Calculated properties

DFT (PBEsol) run on Mg2YSiGe in Cmme, 2 + 2 superlattice finished: cell volume per atom = 20 Å³/atom
r²SCAN+D3(BJ) run on HfZrTi2Te8 in No. 10, (1+1) SL finished: heat of formation = -0.9 eV atom⁻¹
DFT (PBEsol) run on BaLi2Ga in No. 166 finished: heat of formation = -0.2 eV atom⁻¹
DFT (r2SCAN) run on AgCuAlGaSe2Te2 in No. 3, (2+2) SL finished: heat of formation = -0.5 eV atom⁻¹
HSE12s run on Mn2SSe2, nanosheet, bilayer, parallel stacking, Se over S finished: calculated E_gap = 0.0 eV
DFT (PBEsol) run on Co4PtNi in No. 191 finished: net magnetic moment μ = 1.3 μB per atom
PET-OMat-S (machine-learned potential) run on Zn2SeS in No. 115, (2+2) SL finished: cell volume per atom = 22 Å³/atom
hybrid DFT (HSE06) run on MgZnC2N4 in No. 166, (2+2) SL finished: calculated E_gap = 4.0 eV
DFT (r2SCAN) run on antiperovskite Ba3SnO finished: heat of formation = -1.6 eV atom⁻¹
AM05 run on A15 V3Ga in No. 223 (remark: doubtful: it includes the strain energy of another functional's geometry) finished: heat of formation = -0.2 eV atom⁻¹
EAM (force field) run on Co3Ni3Cu2 in No. 25, (1+1) SL finished: Hill shear modulus = 68.50 GPa, aggregate Young's modulus Y (VRH) = 180.0 GPa, Poisson's ratio from the Hill-averaged bulk and shear moduli = 0.314, polycrystalline longitudinal sound velocity = 5.340 km/s, transverse wave speed cT in a polycrystalline solid = 2.781 km/s, ΘD (elastic) = 413.5 K
MACE-MPA-0 (machine-learned potential) run on HfTe2 in No. 186 finished: cell volume per atom = 34 Å³/atom